When Fe2Ti4As3 (Amm2, #38) is calculated with PBE, the net spin moment is 0.00 Bohr magnetons per atom.
We ran r2SCAN on TiFe5Si2 (P4/mmm) (remark: the magnetic order is undecided) and found that its net spin moment is 0.51 Bohr magnetons per atom.
When Dion–Jacobson Nb3Sr2RbO10 is calculated with PBE, the net spin moment is 0.00 Bohr magnetons per atom.
We ran r2SCAN on NaMnH3 (Pm-3m) and found that its net spin moment is 0.81 Bohr magnetons per atom.
When PtNaKAs2 (P-1, #2) is calculated with r2SCAN, the net spin moment is 0.00 Bohr magnetons per atom.
We ran HSE06 on MnBrCl (Pmn21, #31) and found that its net spin moment is 0.00 Bohr magnetons per atom.
When Ru2RaO6 (Fd-3m, #227) is calculated with r2SCAN, the net spin moment is 0.00 Bohr magnetons per atom.
When BaAg4PbS4 (P-3m1) is calculated with HSE06, the net spin moment is 0.00 Bohr magnetons per atom.
When SrP2N4 (Imm2) is calculated with r2SCAN, the net spin moment is 0.00 Bohr magnetons per atom.
When Fe2Rb2O3Se (R32, #155) is calculated with r2SCAN, the net spin moment is 0.00 Bohr magnetons per atom.
When Bi2Sr2Ba4O11 (I4/m, #87) is calculated with r2SCAN, the net spin moment is 0.00 Bohr magnetons per atom.
We ran PBE on Ir6Ta7B7 (P-6, #174) and found that its net spin moment is 0.00 Bohr magnetons per atom.
We ran r2SCAN+U on HfMnRbF7 (Cmcm, #63) (remark: the magnetic order is undecided) and found that its net spin moment is 0.50 Bohr magnetons per atom.
We ran r2SCAN on SnGaPd2 (P21/m, #11) and found that its net spin moment is 0.00 Bohr magnetons per atom.
We ran r2SCAN+rVV10 on InCs5Te4 (I-4, #82) and found that its net spin moment is 0.00 Bohr magnetons per atom.
We ran r2SCAN+rVV10 on PbBaTl2Se4 (I222, #23) and found that its net spin moment is 0.00 Bohr magnetons per atom.